DFT results

## triclinic CuF6Sn [P-1]
r2SCAN+U results
modulus of rigidity: 23 GPa
modulus of elasticity: 54 GPa

## hexagonal CGe3Y5 [P6_3/mcm]
r2SCAN meta-GGA results
bandwidth of hyperbolic dispersion: 0.00 eV
C* value in CIELAB colour space: 7
CIELAB lightness: 72.2
red–green coordinate a*: -7
CIE 1976 colour parameter b*: 3
smallest principal plasma frequency ħω_p: 1.09 eV

## Cs2AgInCl6 double perovskite [Fm-3m]
r2SCAN meta-GGA results
highest AO figure of merit for longitudinal acoustic waves: 29.59 10⁻¹⁵ s³/kg
largest Brillouin scattering figure of merit n⁷p²/ρv: 381.8 10⁻⁹ m² s/kg
pressure dependence of the mean index of refraction d⟨n⟩/dP: 21.20 10⁻³ per GPa
maximum stress-optic coefficient: 26.81 per TPa

## orthorhombic perovskite FeO3Tb
r2SCAN+U with the gap of HSE06, with independent particles results
extinction coefficient κ of the film at a wavelength of 365 nm: 0.00
365 nm refractive index (RI) of the film: 2.51